First-principles data

Formula	Space group	Case	Functional	Result	observed
AgZn₂InS₄	I4̄2m, no. 121	-	r2SCAN	electronic part of the relative permittivity at the r²SCAN level 6.00	-
Y₃Mg₂Ru	Cmmm, no. 65	-	optB86b-vdW	cell volume per atom 24.3 A^3/atom	-
La2ZnPdO6	P21/c	(10-2) surface	r2SCAN	γ_surf 1.43 J/m^2	-
(100)-oriented Cd₂SnGeP₄ surface	I4̄, no. 82	-	r2SCAN	γ_surf 0.80 J/m^2	-
VPt3	Pm-3m	(111) surface	r2SCAN	γ_surf 1.93 J/m^2	-
ZnTaO₃	P3̄1m, no. 162	-	HSEsol	magnetic moment per atom 0.00 μB per atom	-
Cu3Mg2SbO6	R-3c	-	DD-RSH-CAM with spin-orbit coupling	computed difference between the lowest direct and fundamental band gaps (E_dir − Eg) in DD-RSH-CAM 0.00 eV	-
orthorhombic zinc silicon nitride	Pna2₁, no. 33	-	HSE06 with spin-orbit coupling where it matters, at 300 K	HSE06 electron DOS mass 0.35 m0	-
HgGeN₂	Pna2₁, no. 33	-	r2SCAN	magnetic moment per atom 0.00 μB per atom	-
LaCu₂Sb₂	P4/nmm, no. 129	-	r²SCAN+rVV10	computed energy band gap 0.00 eV	-
Fe4Zn	Fmmm	-	r2SCAN	D_calc 7.94 g/cc; energy relative to competing phases 9 meV/atom; crystal binding energy relative to isolated atoms 4.03 eV/atom; D(EF) 0.52 per eV per atom	-
NaFeSnO4	P21/c	-	r²SCAN+U	bulk modulus 139 GPa	-
β-diboron trioxide	-	temperature: 300	r2SCAN	lattice contribution to the thermal conductivity at 300 K, maximized over direction (Boltzmann equation, r2SCAN functional) 117.49 W m-1 K-1; direction-averaged phonon thermal conductivity of the isotopically pure crystal at 300 K from the Boltzmann transport equation with r2SCAN 112.42 W m-1 K-1; fractional four-phonon contribution to the inverse lifetime of heat-carrying phonons at 300 K from Boltzmann transport theory at the r2SCAN level 2.2 %; cutoff MFP giving half of the total lattice thermal conductivity at 300 K by the BTE with the r2SCAN meta-GGA 163.9 nm; lattice thermal conductivity κa at 300 K from r2SCAN BTE calculations 117.49 W m-1 K-1; r2SCAN lattice thermal conductivity κL in the b direction at 300 K from the phonon Boltzmann equation 98.41 W m-1 K-1	B2O3 (amorphous): thermal conductivity = 0.58 W/(m K) (300 K)
CaCu₉Cd₂	P4/mbm, no. 127	-	r2SCAN	bulk modulus 111 GPa	-
(001)-oriented Ag₂MgSnTe₄ surface	I4̄2m, no. 121	-	r²SCAN+rVV10	ionization potential 5.28 eV	-
In₂SeS₂	I4₁md, no. 109	-	r2SCAN	optical dielectric constant 4.79	-